Calculated properties

Compound, System, Method, Remark, Result
clean tungsten (110) surface, "reaction [C4H9S]* + Mo(PhEt)2 → [C4H9S]Mo(PhEt)* + PhEt (Mo(PhEt)2 = bis(ethylbenzene)molybdenum) at a full inhibitor layer of butanethiol (bound by BuSH → C4H9S* + ½ H2; 6.1 per nm²), supercell area of 1.48 nm²", r2SCAN+rVV10, "not checked against measurements; a structure isn't fully relaxed; from a constrained structure, not a true saddle; its electronic state is in doubt", E_TS − E(separated reactants) 9.18 eV
clean copper (111) surface, "reaction Ru(tmm)(CO)3 → Ru(tmm)(CO)2* + CO* (Ru(tmm)(CO)3 = tricarbonyl(trimethylenemethane)ruthenium) at a full inhibitor layer of 1-hexene (bound by BuCHCH2 → C6H11* + ½ H2; 2.7 per nm²), supercell area of 1.48 nm²", rev-vdW-DF2//r2SCAN+rVV10, "not checked against measurements; the inhibitors move aside, over an unknown barrier; the top may be a constrained point on the way into the layer", "E_TS − E(separated reactants) 0.48 eV; ΔE‡ shift of the TS level by the inhibitor (inhibited − uninhibited, best site on each) 0.52 eV"
amorphous HfO2 with 6.7 OH/nm², "reaction [C7H5O2]* + Hf(NMe2)4 → NMe2* + [C7H5O2]Hf(NMe2)3* (Hf(NMe2)4 = tetrakis(dimethylamido)hafnium) at a full inhibitor layer of benzoic acid (bound by PhCOOH + OH* → C7H5O2* + H2O; 5.0 per nm²), less one molecule per cell,, supercell area of 1.19 nm²", optB88-vdW//r2SCAN+rVV10, "not checked against measurements; from a constrained structure, not a true saddle; one patch of a glass that a learned potential made", E_TS − E(separated reactants) 2.67 eV; activation barrier from the adsorbed state 3.67 eV
"Mo(110)-(2×1)-O (0.5 ML, threefold hollow sites)", "reaction MoO2Cl2 → MoO2Cl* + Cl* at a full inhibitor layer of butanethiol (bound by BuSH → C4H9S* + ½ H2; 5.0 per nm²), less one molecule per cell,, supercell area of 1.82 nm²", rev-vdW-DF2//r2SCAN+rVV10, "not checked against measurements; from a constrained structure, not a true saddle; the reference layer relaxed to a lower form; the top may be a constrained point on the way into the layer", "E_TS − E(separated reactants) -0.03 eV; ΔE‡ shift of the TS level by the inhibitor (inhibited − uninhibited, best site on each) 1.67 eV"
clean platinum (111) surface, "reaction Ru(acac)3 → C15H20O6Ru* + H* (by C-H scission; Ru(acac)3 = tris(acetylacetonato)ruthenium), supercell area of 1.67 nm²", RPBE//r2SCAN+rVV10, r2SCAN+rVV10 missed its lab check on barriers; its electronic state is in doubt, E_TS − E(separated reactants) 2.75 eV
β-Si3N4(0001) surface terminated with 6.0 Si-H and 6.0 NH groups per nm², "reaction Si-H* + MoF6 → Si-F* + MoHF5, supercell area of 1.50 nm²", rev-vdW-DF2//r2SCAN+rVV10, r2SCAN+rVV10 missed its lab check on barriers, E_TS − E(separated reactants) 0.48 eV
"clean c-TaN(100), distorted", "reaction Hf(NMe2)4 → C8H23HfN4* + H* (by C-H scission, on the surface's metal atoms; Hf(NMe2)4 = tetrakis(dimethylamido)hafnium) at a full inhibitor layer of aniline (bound by aniline → C6H6N* + ½ H2; 3.9 per nm²), supercell area of 1.54 nm²", optB88-vdW//r2SCAN+rVV10, "not checked against measurements; from a constrained structure, not a true saddle; its electronic state is in doubt; the ideal slab's distortion is peculiar to this cell", "E_TS − E(separated reactants) 1.69 eV; activation barrier from the adsorbed state 2.66 eV; ΔE‡ shift of the TS level by the inhibitor (inhibited − uninhibited, best site on each) 4.65 eV"
clean ruthenium (10-10) surface, "reaction [C5H14NSi]* + HfCl4 → Cl* + [C5H14NSi]HfCl3* at a full inhibitor layer of (dimethylamino)trimethylsilane (bound by SiMe3(NMe2) → SiC5H14N* + ½ H2; 2.2 per nm²), supercell area of 0.92 nm²", optB88-vdW//r2SCAN+rVV10, "not checked against measurements; from a constrained structure, not a true saddle; its electronic state is in doubt; r2SCAN+rVV10's magnetism here may be an artefact", E_TS − E(separated reactants) -0.50 eV; activation barrier from the adsorbed state 0.42 eV
clean (100) surface of TiN, "reaction Ru(EtCp)(NC4H4) → C11H12NRu* + H* (by C-H scission, on the surface's metal atoms; Ru(EtCp)(NC4H4) = (ethylcyclopentadienyl)(pyrrolyl)ruthenium) at a full inhibitor layer of acetic acid (bound by AcOH → C2H3O2* + ½ H2; 5.6 per nm²), less one molecule per cell,, supercell area of 1.78 nm²", rev-vdW-DF2//r2SCAN+rVV10, "not checked against measurements; from a constrained structure, not a true saddle", "E_TS − E(separated reactants) 0.56 eV; ΔE‡ shift of the TS level by the inhibitor (inhibited − uninhibited, best site on each) 0.84 eV"
dried a-SiO2 substrate with strained Si exposed at the surface and free OH at 1.4 groups/nm², "reaction [C2H6N]* + Ru(tmm)(CO)3 → [C2H6N]Ru(tmm)(CO)2* + CO (Ru(tmm)(CO)3 = tricarbonyl(trimethylenemethane)ruthenium) at a full inhibitor layer of (dimethylamino)trimethylsilane (bound by SiMe3(NMe2) → SiC3H9* + C2H6N*; 0.7 per nm²), supercell area of 1.45 nm²", rev-vdW-DF2//r2SCAN+rVV10, not checked against measurements; an unconfirmed saddle; one patch of a glass that a learned potential made; the slab has a lower form, E_TS − E(separated reactants) 1.56 eV; activation barrier from the adsorbed state 2.15 eV
clean cobalt (0001) surface, "reaction CoCp2 → C10H9Co* + H* (by C-H scission; CoCp2 = bis(cyclopentadienyl)cobalt) at a full inhibitor layer of butanethiol (bound by BuSH → C4H9S* + ½ H2; 6.1 per nm²), supercell area of 1.47 nm²", rev-vdW-DF2//r2SCAN+rVV10, "not checked against measurements; a surface atom is drawn up, over an unknown barrier; from a constrained structure, not a true saddle; its electronic state is in doubt", "E_TS − E(separated reactants) 5.37 eV; activation barrier from the adsorbed state 5.68 eV; ΔE‡ shift of the TS level by the inhibitor (inhibited − uninhibited, best site on each) 6.42 eV"
Ru(0001) surface covered by disordered RuO2 with 3.8 OH/nm² (Ru native-oxide model), "reaction O-H* + Mo(NtBu)2(NMe2)2 → O-Mo(NtBu)2(NMe2)* + HNMe2 (Mo(NtBu)2(NMe2)2 = bis(tert-butylimido)bis(dimethylamido)molybdenum), supercell area of 1.57 nm²", RPBE//r2SCAN+rVV10, r2SCAN+rVV10 missed its lab check on barriers; a lower path may exist; its electronic state is in doubt; one patch of a glass that a learned potential made, E_TS − E(separated reactants) 1.12 eV
clean rhodium (111) surface, "reaction [C4H9S]* + Hf(NMe2)4 → NMe2* + [C4H9S]Hf(NMe2)3 (Hf(NMe2)4 = tetrakis(dimethylamido)hafnium) at a full inhibitor layer of butanethiol (bound by BuSH → C4H9S* + ½ H2; 7.0 per nm²), supercell area of 0.99 nm²", rev-vdW-DF2//r2SCAN+rVV10, "not checked against measurements; a surface atom is drawn up, over an unknown barrier; an inhibitor lifts off the surface, over an unknown barrier; from a constrained structure, not a true saddle; its electronic state is in doubt; r2SCAN+rVV10's magnetism here may be an artefact", E_TS − E(separated reactants) 3.27 eV; activation barrier from the adsorbed state 3.70 eV
clean (110) surface of NiAl, "reaction [C4H9S]* + Ru(EtCp)2 → EtCp* + [C4H9S]Ru(EtCp) (Ru(EtCp)2 = bis(ethylcyclopentadienyl)ruthenium) at a full inhibitor layer of butanethiol (bound by BuSH → C4H9S* + ½ H2; 6.5 per nm²), less one molecule per cell,, supercell area of 0.92 nm²", r2SCAN+rVV10, "not checked against measurements; a lower path may exist; an inhibitor lifts off the surface, over an unknown barrier; from a constrained structure, not a true saddle; the reference layer relaxed to a lower form", E_TS − E(separated reactants) 5.68 eV; activation barrier from the adsorbed state 6.43 eV
(0001)-oriented hexagonal La2O3 with a hydroxyl-terminated surface carrying 10.0 OH sites per nm², "reaction HfCl4 → HfCl3* + Cl* at a full inhibitor layer of aniline (bound by aniline + OH* → C6H6N* + H2O; 3.3 per nm²), supercell area of 1.20 nm²", ωB97M-V//r2SCAN+rVV10, "not checked against measurements; from a constrained structure, not a true saddle; other bonds change too; the slab has a lower form; the surface has many forms, and lower ones may exist; the top may be a constrained point on the way into the layer", "E_TS − E(separated reactants) -0.02 eV; ΔE‡ shift of the TS level by the inhibitor (inhibited − uninhibited, best site on each) 3.25 eV"
amorphous Al2O3 with 7.2 OH/nm², "reaction O-[C4H12NSi]* + MoO2(acac)2 → O-MoO(acac)2(O[C4H12NSi])* (MoO2(acac)2 = bis(acetylacetonato)dioxomolybdenum) at a full inhibitor layer of bis(dimethylamino)dimethylsilane (bound by SiMe2(NMe2)2 + H* → SiC4H12N* + C2H7N; 1.8 per nm²), supercell area of 1.11 nm²", optB88-vdW//r2SCAN+rVV10, not checked against measurements; one patch of a glass that a learned potential made; the slab has a lower form, E_TS − E(separated reactants) 1.49 eV; reaction energy from the separated reactants to the adsorbed products -0.81 eV
amorphous MoO3 with 4.1 × 10¹⁴ OH/cm² (model of Mo native oxide), "reaction [C5H4N]H* + Ru(EtCp)2 → [C5H4N]Ru(EtCp)* + EtCpH (Ru(EtCp)2 = bis(ethylcyclopentadienyl)ruthenium) at a full inhibitor layer of pyridine (bound by pyridine → C5H4N* + H*; 2.0 per nm²), supercell area of 1.46 nm²", r2SCAN+rVV10, "not checked against measurements; a structure isn't fully relaxed; from a constrained structure, not a true saddle; its electronic state is in doubt; one patch of a glass that a learned potential made", E_TS − E(separated reactants) 2.13 eV; activation barrier from the adsorbed state 3.11 eV
Si(100)-(2×1) surface with one NH2 and one H per dimer and all NH2 groups aligned on one side of the row, "reaction N-H* + MoO2Cl2 → N-MoOCl2(OH)* at a full inhibitor layer of butanethiol (bound by BuSH + NH2* → C4H9S* + NH3; 3.4 per nm²), less one molecule per cell,, supercell area of 1.18 nm²", r2SCAN+rVV10, not checked against measurements, "E_TS − E(separated reactants) 0.56 eV; activation barrier from the adsorbed state 1.74 eV; ΔE‡ shift of the TS level by the inhibitor (inhibited − uninhibited, best site on each) 1.28 eV; reaction energy from the separated reactants to the adsorbed products -0.56 eV"
amorphous TiO2 surface with 4.1 OH groups per nm² after chemisorption of Mo(C6H6)2 as Mo(C6H6)* with elimination of C6H6, "reaction Mo(C6H6)* + H2 → MoH(C6H6)* + H* (with that H on an atom that held the fragment), supercell area of 1.46 nm²", HSE06-D3(BJ)//r2SCAN+rVV10, not checked against measurements; a lower path may exist; its electronic state is in doubt; one patch of a glass that a learned potential made; the precursor's own reaction is doubtful; the reference surface relaxed to a lower form, E_TS − E(separated reactants) 1.13 eV
"Si0.5Ge0.5(100) whose mixed Si-Ge dimers bear OH on Si and H on Ge, on alternating sides of the row", "reaction MoF6 → MoF6* (in which the surface's Si-Ge bond parts), supercell area of 1.22 nm²", optB88-vdW//r2SCAN+rVV10, r2SCAN+rVV10 missed its lab check on barriers; a spin crossing wasn't calculated; its electronic state is in doubt; one random arrangement of the alloy; the path was followed in a higher electronic state, E_TS − E(separated reactants) -0.39 eV
"native oxide of tungsten, modeled as amorphous WO3 with 4.1 OH per nm²", "reaction C5H13O3Si* + H2 → C5H14O3Si + H* at a full inhibitor layer of trimethoxy(propyl)silane (bound by Si(nPr)(OMe)3 + H* → SiC5H13O2* + CH4O; 2.0 per nm²), supercell area of 1.46 nm²", optB88-vdW//r2SCAN+rVV10, r2SCAN+rVV10 missed its lab check on layers' densities and losses; one patch of a glass that a learned potential made; the reference surface relaxed to a lower form, "E_TS − E(separated reactants) 2.03 eV; reaction energy from the separated reactants to the adsorbed products 1.51 eV; reaction energy to the fully separated products, referenced to the separated reactants 2.54 eV; E_des of the gaseous product 1.03 eV"